Computed values

Na4KH5 (space group R-3m, no. 166); HSE06; calculated energy band gap: 4.53 eV
Au3Rh (space group Pm-3m, no. 221); LDA (remark: doubtful); DOS near EF (about ±0.2 eV): 0.946 states/eV per atom
MgCuP (space group P4/nmm); LDA; E_form: -0.47 eV per atom
Sc4InYN6 (space group C2/m); r2SCAN (remark: doubtful); electron effective mass m*: 0.41 m_0